With r²SCAN+U, we obtain for Ni2CrTi3(PO4)6 (R3) an electrons per atom (filled shells, Ni 3d) of 8.2, a band centre from the valence band top (filled shells, Ni 3d) of -5.48 eV, an electrons per atom (filled shells, Cr 3d) of 4.0, a band centre from the valence band top (filled shells, Cr 3d) of -4.15 eV, an electrons per atom (filled shells, Ti 3d) of 2.0 and a band centre from the valence band top (filled shells, Ti 3d) of -5.78 eV.
With r²SCAN+U, we obtain for MgVSi2O6 (C2/c, monoclinic) an electrons per atom (filled shells, V 3d) of 3.5, a band centre from the valence band top (filled shells, V 3d) of -0.86 eV, an electrons per atom (filled shells, Si 3p) of 0.9, a band centre from the valence band top (filled shells, Si 3p) of -7.39 eV, an electrons per atom (filled shells, O 2p) of 5.2 and a band centre from the valence band top (filled shells, O 2p) of -5.63 eV.
With r2SCAN meta-GGA, we obtain for Zr4Ta2In3N3 (C2/c, monoclinic) an electrons per atom (filled shells, Zr 4d) of 2.8, a band centre from the Fermi level (filled shells, Zr 4d) of -3.02 eV, an electrons per atom (filled shells, Ta 5d) of 3.7, a band centre from the Fermi level (filled shells, Ta 5d) of -3.11 eV, an electrons per atom (filled shells, In 5s) of 1.1 and a band centre from the Fermi level (filled shells, In 5s) of -6.10 eV.
With r2SCAN meta-GGA, we obtain for Cr2CoNi3 (P2/c, monoclinic) an electrons per atom (filled shells, Cr 3d) of 5.1, a band centre from the Fermi level (filled shells, Cr 3d) of -2.36 eV, an electrons per atom (filled shells, Co 3d) of 7.7, a band centre from the Fermi level (filled shells, Co 3d) of -2.90 eV, an electrons per atom (filled shells, Ni 3d) of 8.8 and a band centre from the Fermi level (filled shells, Ni 3d) of -2.19 eV.
Calculations on Pd8Sb2Te (C2/m) with r2SCAN meta-GGA yield an electrons per atom (filled shells, Te 5s) of 1.7, a band centre from the Fermi level (filled shells, Te 5s) of -12.76 eV, an electrons per atom (filled shells, Te 5p) of 4.0 and a band centre from the Fermi level (filled shells, Te 5p) of -5.10 eV.
With r2SCAN meta-GGA, we obtain for La2(SO4)3 (C2/c, monoclinic) an electrons per atom (filled shells, La 5d) of 1.0, a band centre from the valence band top (filled shells, La 5d) of -4.02 eV, an electrons per atom (filled shells, La 4f) of 0.2, a band centre from the valence band top (filled shells, La 4f) of -2.41 eV, an electrons per atom (filled shells, S 3p) of 1.2 and a band centre from the valence band top (filled shells, S 3p) of -6.02 eV.
Calculations on GdRuGe (Pnma, orthorhombic) with r2SCAN meta-GGA yield an electrons per atom (filled shells, Ge 4s) of 1.3, a band centre from the Fermi level (filled shells, Ge 4s) of -9.05 eV, an electrons per atom (filled shells, Ge 4p) of 2.8 and a band centre from the Fermi level (filled shells, Ge 4p) of -3.13 eV.
With r²SCAN+U, we obtain for Ba4Mn3HfO12 (R-3m, rhombohedral) an electrons per atom (filled shells, Ba 5p) of 5.9, a band centre from the valence band top (filled shells, Ba 5p) of -10.45 eV, an electrons per atom (filled shells, Mn 3d) of 4.8, a band centre from the valence band top (filled shells, Mn 3d) of -3.62 eV, an electrons per atom (filled shells, Hf 5d) of 1.9 and a band centre from the valence band top (filled shells, Hf 5d) of -3.01 eV.
Calculations on La6Ir2C (P21/c, monoclinic) with r2SCAN meta-GGA yield an electrons per atom (filled shells, C 2p) of 3.1 and a band centre from the Fermi level (filled shells, C 2p) of -1.90 eV.
Calculations on SrRh2H7 (Cmmm, orthorhombic) with r2SCAN meta-GGA yield an electrons per atom (filled shells, Rh 4d) of 8.4, a band centre from the Fermi level (filled shells, Rh 4d) of -3.17 eV, an electrons per atom (filled shells, H 1s) of 1.2 and a band centre from the Fermi level (filled shells, H 1s) of -5.93 eV.
With r2SCAN meta-GGA, we obtain for YCoIrB2 (I-4m2) an electrons per atom (filled shells, B 2p) of 2.5 and a band centre from the Fermi level (filled shells, B 2p) of -3.95 eV.
With r2SCAN meta-GGA, we obtain for Mg8In3Bi2 (Cmmm, orthorhombic) an electrons per atom (filled shells, In 5s) of 1.6, a band centre from the Fermi level (filled shells, In 5s) of -5.72 eV, an electrons per atom (filled shells, In 5p) of 3.4, a band centre from the Fermi level (filled shells, In 5p) of -2.64 eV, an electrons per atom (filled shells, Bi 6s) of 1.9 and a band centre from the Fermi level (filled shells, Bi 6s) of -11.55 eV.
With r2SCAN meta-GGA, we obtain for VCrRuGa (F-43m, cubic) an electrons per atom (filled shells, V 3d) of 3.8, a band centre from the Fermi level (filled shells, V 3d) of -2.39 eV, an electrons per atom (filled shells, Cr 3d) of 5.1, a band centre from the Fermi level (filled shells, Cr 3d) of -2.42 eV, an electrons per atom (filled shells, Ru 4d) of 7.4 and a band centre from the Fermi level (filled shells, Ru 4d) of -3.06 eV.
Calculations on NbCoNi2 (Amm2, orthorhombic) with r2SCAN meta-GGA yield an electrons per atom (filled shells, Nb 4d) of 4.4, a band centre from the Fermi level (filled shells, Nb 4d) of -3.40 eV, an electrons per atom (filled shells, Co 3d) of 7.9, a band centre from the Fermi level (filled shells, Co 3d) of -2.19 eV, an electrons per atom (filled shells, Ni 3d) of 8.8 and a band centre from the Fermi level (filled shells, Ni 3d) of -2.51 eV.
With r²SCAN+rVV10, we obtain for Tl3La2PuTe6 (C2/m, monoclinic) an electrons per atom (filled shells, Tl 6s) of 1.9, a band centre from the valence band top (filled shells, Tl 6s) of -4.78 eV, an electrons per atom (filled shells, Tl 6p) of 1.0, an electrons per atom (filled shells, La 5d) of 1.8, an electrons per atom (filled shells, La 4f) of 0.2 and a band centre from the valence band top (filled shells, La 4f) of -1.38 eV.
With r2SCAN meta-GGA, we obtain for BaCaZnIn (F-43m, cubic) an electrons per atom (filled shells, In 5p) of 3.3 and a band centre from the Fermi level (filled shells, In 5p) of -0.94 eV.
Calculations on K3NpSb2Te6 (C2/m, monoclinic) with r²SCAN+rVV10 yield an electrons per atom (filled shells, K 3p) of 6.0, a band centre from the valence band top (filled shells, K 3p) of -14.16 eV, an electrons per atom (filled shells, Np 6d) of 2.0, an electrons per atom (filled shells, Np 5f) of 4.2, a band centre from the valence band top (filled shells, Np 5f) of -0.33 eV and an electrons per atom (filled shells, Sb 5s) of 2.0.
Calculations on FeInF5 (Immm, orthorhombic) with r²SCAN+U yield an electrons per atom (filled shells, Fe 3d) of 6.1, a band centre from the valence band top (filled shells, Fe 3d) of -3.10 eV, an electrons per atom (filled shells, In 5s) of 0.4, a band centre from the valence band top (filled shells, In 5s) of -7.32 eV, an electrons per atom (filled shells, In 5p) of 0.5 and a band centre from the valence band top (filled shells, In 5p) of -5.37 eV.
Calculations on La2Ni3In5 (Cmc21, orthorhombic) with r2SCAN meta-GGA yield an electrons per atom (filled shells, La 5d) of 2.3, a band centre from the Fermi level (filled shells, La 5d) of -2.33 eV, an electrons per atom (filled shells, La 4f) of 0.2, a band centre from the Fermi level (filled shells, La 4f) of -1.37 eV, an electrons per atom (filled shells, Ni 3d) of 8.9 and a band centre from the Fermi level (filled shells, Ni 3d) of -1.56 eV.
Calculations on SnAsTe3 (R3m, rhombohedral) with r²SCAN+rVV10 yield an electrons per atom (filled shells, As 4p) of 3.0, a band centre from the Fermi level (filled shells, As 4p) of -4.04 eV, an electrons per atom (filled shells, Te 5s) of 1.8, a band centre from the Fermi level (filled shells, Te 5s) of -11.10 eV, an electrons per atom (filled shells, Te 5p) of 4.1 and a band centre from the Fermi level (filled shells, Te 5p) of -2.68 eV.
With r2SCAN meta-GGA, we obtain for Fe2CoSn (F-43m, cubic) an electrons per atom (filled shells, Sn 5p) of 3.3 and a band centre from the Fermi level (filled shells, Sn 5p) of -4.31 eV.
Calculations on SrHgGeSe4 (Ama2) with r²SCAN+rVV10 yield an electrons per atom (filled shells, Hg 5d) of 10, a band centre from the valence band top (filled shells, Hg 5d) of -6.44 eV, an electrons per atom (filled shells, Ge 4s) of 1.3, a band centre from the valence band top (filled shells, Ge 4s) of -9.65 eV, an electrons per atom (filled shells, Ge 4p) of 2.3 and an electrons per atom (filled shells, Se 4p) of 4.8.
With r²SCAN+rVV10, we obtain for Tl2CdTiO4 (Pmn21, orthorhombic) an electrons per atom (filled shells, Tl 6s) of 1.7, a band centre from the valence band top (filled shells, Tl 6s) of -3.62 eV, an electrons per atom (filled shells, Tl 6p) of 0.8, a band centre from the valence band top (filled shells, Tl 6p) of -3.05 eV, an electrons per atom (filled shells, Cd 4d) of 9.9 and a band centre from the valence band top (filled shells, Cd 4d) of -7.39 eV.
Calculations on Nb4WMo3 (P4/mmm) with r2SCAN meta-GGA yield an electrons per atom (filled shells, Nb 4d) of 4.2, a band centre from the Fermi level (filled shells, Nb 4d) of -2.11 eV, an electrons per atom (filled shells, W 5d) of 4.9, a band centre from the Fermi level (filled shells, W 5d) of -2.07 eV, an electrons per atom (filled shells, Mo 4d) of 5.3 and a band centre from the Fermi level (filled shells, Mo 4d) of -1.98 eV.
Calculations on SrPt3Au9 (C2/m, monoclinic) with r2SCAN meta-GGA yield an electrons per atom (filled shells, Pt 5d) of 9.2, a band centre from the Fermi level (filled shells, Pt 5d) of -2.70 eV, an electrons per atom (filled shells, Au 5d) of 9.8 and a band centre from the Fermi level (filled shells, Au 5d) of -4.06 eV.
With r2SCAN meta-GGA, we obtain for MnFe2AuN (P4/mmm, tetragonal) an electrons per atom (filled shells, N 2p) of 4.4 and a band centre from the Fermi level (filled shells, N 2p) of -6.30 eV.
Calculations on Ca2Ni4Ge3 (Cmce, orthorhombic) with r2SCAN meta-GGA yield an electrons per atom (filled shells, Ni 3d) of 9.0, a band centre from the Fermi level (filled shells, Ni 3d) of -1.95 eV, an electrons per atom (filled shells, Ge 4s) of 1.5, a band centre from the Fermi level (filled shells, Ge 4s) of -9.08 eV, an electrons per atom (filled shells, Ge 4p) of 3.3 and a band centre from the Fermi level (filled shells, Ge 4p) of -3.51 eV.
Calculations on La3Au7Si4 (C2/m, monoclinic) with r2SCAN meta-GGA yield an electrons per atom (filled shells, La 5d) of 2.3, a band centre from the Fermi level (filled shells, La 5d) of -3.03 eV, an electrons per atom (filled shells, La 4f) of 0.2, a band centre from the Fermi level (filled shells, La 4f) of -2.36 eV, an electrons per atom (filled shells, Au 5d) of 9.6 and a band centre from the Fermi level (filled shells, Au 5d) of -5.05 eV.
Calculations on Zr2V4Ga3N3 (C2/c, monoclinic) with r2SCAN meta-GGA yield an electrons per atom (filled shells, Zr 4d) of 2.8, a band centre from the Fermi level (filled shells, Zr 4d) of -3.07 eV, an electrons per atom (filled shells, V 3d) of 3.7, a band centre from the Fermi level (filled shells, V 3d) of -2.38 eV, an electrons per atom (filled shells, Ga 4s) of 1.0 and a band centre from the Fermi level (filled shells, Ga 4s) of -7.36 eV.
Calculations on ScIrPtSn (F-43m) with r2SCAN meta-GGA yield an electrons per atom (filled shells, Sc 3d) of 1.9, a band centre from the Fermi level (filled shells, Sc 3d) of -3.17 eV, an electrons per atom (filled shells, Ir 5d) of 8.2, a band centre from the Fermi level (filled shells, Ir 5d) of -2.80 eV, an electrons per atom (filled shells, Pt 5d) of 9.1 and a band centre from the Fermi level (filled shells, Pt 5d) of -3.87 eV.
Calculations on theta-CuGa2 (P4/mmm) with r2SCAN meta-GGA yield an electrons per atom (filled shells, Cu 3d) of 9.7, a band centre from the Fermi level (filled shells, Cu 3d) of -3.91 eV, an electrons per atom (filled shells, Ga 4s) of 1.1, a band centre from the Fermi level (filled shells, Ga 4s) of -6.67 eV, an electrons per atom (filled shells, Ga 4p) of 2.2 and a band centre from the Fermi level (filled shells, Ga 4p) of -4.06 eV.
Calculations on In2Sn3S7 (P21/m, monoclinic) with r2SCAN meta-GGA yield an electrons per atom (filled shells, S 3p) of 4.6 and a band centre from the valence band top (filled shells, S 3p) of -2.91 eV.